Simulation summary

InCrO3 (No. 62), (001) surface plane, 7.7 Å film | DFT-HSE06 (remark: not the ground state) | conduction band minimum below the vacuum level 4.0 eV